PBEsol on HSE06 geometries gives Os on Hf's site in monoclinic HfO2 [P21/c] (charge +2, spin 1, about C1 symmetry, nucleus: Os with 7 O at 1.88 to 2.09 Å, part of the defect and with the most spin) (remark: transition-metal guests' couplings missed their lab check; the orbital term is left out, and may be large; the isotropic part lacks core polarization) a dipolar hyperfine coupling constant T of ¹⁸⁹Os (A_∥ = A_iso + 2T) of 22.1 MHz.
HSE06 hybrid DFT gives Os on the Ge site in rutile GeO2 [P4_2/mnm] (charge +1, spin 3/2, about D2h symmetry, nucleus: Os with 6 O at 1.93 to 1.94 Å, part of the defect and with the most spin) (remark: transition-metal guests' couplings missed their lab check; the ground state is unsure; the orbital term is left out, and may be large; the isotropic part lacks core polarization; in a test radical the isotropic part was over 25% off the all-electron value) a dipolar hyperfine coupling constant T of ¹⁸⁹Os (A_∥ = A_iso + 2T) of 3.01 MHz.